DFT results

| compound | symmetry | method | rigidity modulus [GPa] | Young's modulus of elasticity [GPa] | Poisson's ratio σ | calculated density [g/cm^3] | bulk modulus of elasticity [GPa] | A^U |
|---|---|---|---|---|---|---|---|---|
| hexagonal VWSe₂S₂ | No. 187 | r²SCAN+rVV10 | 32.6 | 80.8 | 0.24 | 6.58 | 38.2 | 5.5 |
| monoclinic Ba₈V₇O₂₂ | No. 12 | r²SCAN+U | 44.6 | 116 | 0.30 | 5.42 | 95.3 | 0.22 |
| Ca4Cu3Ga | Pmm2 | r2SCAN | 17.1 | 44.7 | 0.31 | 3.58 | 38.3 | 1.2 |
| tetragonal Eu₂O₂Te | No. 139 | r2SCAN | 22.8 | 60.0 | 0.32 | 7.27 | 51.0 | 1.8 |
| monoclinic Sc₆SiS₅ | No. 12 | r2SCAN | 61.9 | 153 | 0.24 | 3.48 | 97.9 | 0.66 |
| orthorhombic Cr₃N | No. 20 | r2SCAN | 100 | 237 | 0.18 | 6.14 | 124 | 0.37 |
| tetragonal MgPt₉Zn₂ | No. 123 | r2SCAN | 78.4 | 211 | 0.34 | 17.7 | 225 | 0.68 |
| monoclinic LaMoO₄F | No. 12 | r2SCAN | 16.5 | 45.5 | 0.38 | 4.05 | 62.7 | 5.1 |
| tetragonal TiGeVO₆ | No. 102 | r²SCAN+U | 129 | 326 | 0.27 | 5.00 | 227 | 1.1 |
| tetragonal LaHfIr₂Al | No. 119 | r2SCAN | 17.0 | 49.0 | 0.44 | 11.7 | 137 | 3.9 |
| ZrMnIr | Imma | r2SCAN | 96.4 | 245 | 0.27 | 11.5 | 180 | 0.33 |
| rhombohedral Ba₃La₄O₉ | No. 146 | r2SCAN | 31.2 | 84.2 | 0.35 | 5.83 | 93.6 | 0.44 |
| Sc4Ir5In | P4/mmm | r2SCAN | 81.7 | 214 | 0.31 | 12.6 | 185 | 0.32 |
| monoclinic C₂H₈CaO₆P₂ | No. 15 | r²SCAN+rVV10 | 12.7 | 31.7 | 0.25 | 2.01 | 17.8 | 1.8 |
| Ti3WCu2 | P4/mmm | r2SCAN | 51.2 | 138 | 0.35 | 8.40 | 147 | 0.39 |
| Pd8AlSi2 | C2/m | r2SCAN | 39.6 | 110 | 0.39 | 9.72 | 167 | 1.2 |